{"compound": "TiSnSe4", "space_group": "No. 10", "method": "DFT (LDA)", "wavenumber of the lowest-lying optical phonon at the Brillouin zone centre (negative if imaginary) [cm-1]": 51.88}
{"compound": "InGaS2", "space_group": "R3m", "method": "PBE+D3(BJ)", "wavenumber of the lowest-lying optical phonon at the Brillouin zone centre (negative if imaginary) [cm-1]": 56.20}
{"compound": "ordered Cd0.8Hg0.2S", "space_group": "No. 160", "method": "MACE-MPA-0 (machine-learned potential)", "wavenumber of the lowest-lying optical phonon at the Brillouin zone centre (negative if imaginary) [cm-1]": 22.67}
{"compound": "ordered Hf0.5Ti0.5N", "space_group": "No. 59", "method": "MACE-MPA-0 (machine-learned potential)", "wavenumber of the lowest-lying optical phonon at the Brillouin zone centre (negative if imaginary) [cm-1]": 131.7}
{"compound": "InTiF4", "space_group": "No. 215", "method": "SevenNet-0 (machine-learned potential)", "wavenumber of the lowest-lying optical phonon at the Brillouin zone centre (negative if imaginary) [cm-1]": 32.70}
{"compound": "ordered AlP0.6Sb0.4", "space_group": "No. 119", "method": "DFT-PBEsol", "wavenumber of the lowest-lying optical phonon at the Brillouin zone centre (negative if imaginary) [cm-1]": 54.19}
{"compound": "RuPt4", "space_group": "No. 139", "method": "DFT-PBE", "wavenumber of the lowest-lying optical phonon at the Brillouin zone centre (negative if imaginary) [cm-1]": 62.04}
{"compound": "ScGaO3", "space_group": "No. 12", "method": "SevenNet-l3i5 (machine-learned potential)", "wavenumber of the lowest-lying optical phonon at the Brillouin zone centre (negative if imaginary) [cm-1]": 90.94}
{"compound": "NiCuSe2S2", "space_group": "No. 10", "method": "DFT-PBEsol", "wavenumber of the lowest-lying optical phonon at the Brillouin zone centre (negative if imaginary) [cm-1]": 71.18}
{"compound": "Ni3Sn2Sb2", "space_group": "No. 12", "method": "PET-OMat-S (machine-learned potential)", "wavenumber of the lowest-lying optical phonon at the Brillouin zone centre (negative if imaginary) [cm-1]": 87.91}
{"compound": "ordered AlP0.2As0.6Sb0.2", "space_group": "No. 44", "method": "DFT-PBE", "wavenumber of the lowest-lying optical phonon at the Brillouin zone centre (negative if imaginary) [cm-1]": 60.22}
{"compound": "SnBiSbTe4", "space_group": "No. 160", "method": "DFT (LDA)", "wavenumber of the lowest-lying optical phonon at the Brillouin zone centre (negative if imaginary) [cm-1]": 35.87}